[HSE06] B4PNSb2 (R3m): calculated Eg = 0.00 eV
[GGA-PBEsol] PbBi2ZrO6 (R3): directionally averaged hole effective mass (harmonic mean) = 0.955 m₀, Hill shear modulus = 14.54 GPa, modulus of elasticity (Hill average) = 41.18 GPa, elastic stiffness constant C11 = 147.5 GPa, elastic stiffness constant C12 = 126.8 GPa
[r²SCAN] MgZrZn2 (P4/mmm) (remark: without LO-TO splitting): highest-frequency Γ mode without LO–TO splitting = 244 cm⁻¹
[r2SCAN+D3(BJ)] ordered InSn0.5Ge0.5Te3 (P31m, No. 157): electron effective mass = 0.15 m₀
[MACE-MPA-0 (machine-learned potential)] KYSTe (R3m, No. 160): atomic volume = 31.8 A^3/atom
[LDA] Ca2AlNbO6 (I4/m): directionally averaged hole effective mass (harmonic mean) = 1.890 m₀
[HSE06] ScLi2F5 (Immm, No. 71), at 6 GPa: atomic volume = 11.9 A^3/atom
[HSE06] MgPt2In (Pmm2) (remark: without LO-TO splitting): highest-frequency Γ mode without LO–TO splitting = 244 cm⁻¹
[HSE06] Y6Sb3Te2Se (C2/m): atomic volume = 28.4 A^3/atom
[r²SCAN] ZnBeTeSe (Pmc2_1, No. 26): low-frequency dielectric constant = 9.1
[LDA] AgBa2LiP2 (P-6m2, No. 187): ΔHf = -0.88 eV/atom
[r2SCAN+rVV10] MoWSnS6 (Cm, No. 8): atomic volume = 19.8 A^3/atom
[HSE06] Al4GaP3Se3 (Pmm2): calculated direct band gap = 1.936 eV
[GGA-PBEsol] Ta2Ag (P4/nmm): atomic volume = 17.3 A^3/atom
[AM05] SnCaNaK (F-43m, No. 216): calculated direct band gap = 0.922 eV
[PET-MAD-S 1.6 (machine-learned potential)] BaZnOS (P3m1): lowest zone-center optical phonon frequency (negative if imaginary) = 84.17 cm⁻¹, lattice thermal conductivity at room temperature, averaged over x, y and z = 3.317 W/(m K), κ_lat ⊥ c at room temperature = 3.265 W/(m K), lattice contribution to the c-axis thermal conductivity at room temperature = 3.421 W/(m K), mean phonon thermal conductivity κph at room temperature, excluding phonon-isotope scattering = 3.335 W/(m K)
[GGA-PBEsol] ordered Ga0.75Al0.25As0.25Sb0.75 (Pmm2, No. 25): atomic volume = 27.1 A^3/atom
[GGA-PBEsol] Na2CaHfTe4 (P2/m), at 6 GPa (remark: doubtful: differences from other cells or methods may come from unequal k-meshes, smearings or other settings): lowest zone-center optical phonon frequency (negative if imaginary) = 45.39 cm⁻¹
[GGA-PBEsol] MgSiO3 (magnesium metasilicate) (R32, No. 155): zero-frequency electronic refractive index (directional average) = 1.818, birefringence n∥ − n⊥ relative to the optic axis = 0.007 [measured: MgSiO3 (clinoenstatite, P21/c): refractive index = 1.66 (at 589 nm); MgSiO3 (enstatite, Pbca): size of the birefringence = 0.01 (at 589 nm)]
[HISS] ordered Sr0.5Ca0.5Sb2 (P-1, No. 2), +1% biaxial strain in the (001) plane: atomic volume = 31.4 A^3/atom
[r²SCAN] Ta2ZrSiC2 (P6_3mc, No. 186): basal-plane ρe-ph at room temperature = 18.97 μΩ·cm, e-ph resistivity at room temperature (I ∥ c) = 20.98 μΩ·cm, electron-phonon interaction constant lambda = 0.484, electron mean free path at room temperature = 7.600 nm
[r²SCAN] SnSrS2 (R-3m, No. 166): electron effective mass = 0.29 m₀
[rev-vdW-DF2] Nb4CP2N (P-3m1, No. 164): electronic density of states near the Fermi level (within about 0.2 eV) = 0.449 states/eV per atom
[r²SCAN] Cs6OPo2 (P-3m1, No. 164): ΔHf = -1.17 eV/atom